crystal  space group  case  functional  remark  WF [eV]
Hf₂Cu₂Ga  P4/mbm  (1 0 0) surface, 13.0 Å thick film  DFT-PBEsol  -  3.68
tricopper silicide  P6₃/mmc  (0001) surface, 10.2 Å thick film  DFT-r2SCAN  -  4.94
ZrAg4  -  (001) film, about 14 Å thick ({110} on the underlying cubic axes), with Cd for the outermost Ag  DFT-HSE06  -  3.90
LaIrGe  P63/mmc  (11-20) surface, 8.5 Å film  DFT-PBEsol  -  3.84
Sc3Zn2Ga  P4/mmm  (110) surface, 7.0 Å film  vdW-DF3-opt1  -  4.10
NiAu4Ag  P4/mmm  (101) surface, 11.1 Å film  mBEEF  -  5.08
LaRh2B2N  I4/mmm  (100) surface, 7.7 Å film  r2SCAN+rVV10  -  3.84
La₄RhIn  C2/c  (0 0 1) surface, 8.4 Å thick film  DFT-PBEsol  -  2.83
RhPtGe₂  Pmn2₁  (0 1 0) surface, 16.6 Å thick film  optPBE-vdW  -  4.88
MgMnP  P4/nmm  (100) surface, 3.7 Å film  DFT-PBEsol  -  3.92
Fe₄Pt₃Pd₂  C2/m  (0 0 1) surface, 7.7 Å thick film  HSE12s  -  4.73
Sc₂ZrO  P6₃/mmc  (112̄0) surface, 4.7 Å thick film  DFT-HSE06  -  3.13
TaNb4Se2S2  C2/m  (001) surface, 20.8 Å film  DFT-HSE06  -  4.20
MgPd2  Pnma  (010) surface, 8.2 Å film  HISS  -  4.08
Ti₄Fe₂As₃  Amm2  (0 1 0) surface, 22.1 Å thick film  r2SCAN+rVV10  doubtful  3.90
platinum digermanide  Pnnm  (1 1 0) surface, 16.9 Å thick film  HSEsol  -  4.48
Au₃Sb₂  R3̄m  (112̄0) surface, 7.9 Å thick film  rev-vdW-DF2  -  4.95
FePt₂  I4/mmm  (0 0 1) surface, 11.3 Å thick film  DFT (LDA)  -  5.30
TiIr₃  P6₃/mmc  (0001) surface, 8.8 Å thick film  SG4  -  4.91
BaPtGa₂  R3̄m  (112̄0) surface, 4.3 Å thick film  HISS+SOC  -  2.75
Cu₈Si  I4/mmm  (1 0 0) surface, 7.5 Å thick film  DFT-HSE06  -  4.34
Ti3AuAl2  Cmmm  (010) surface, 11.7 Å film  DFT-HSE06  -  4.10
Ti₂NbRu₃  -  (110) film, ~9 Å thick ({110} of the parent cubic lattice)  DFT-HSE06  -  4.63
MgSc₃Ir₂  P4/mmm  (1 1 0) surface, 6.6 Å thick film  rev-vdW-DF2  -  3.85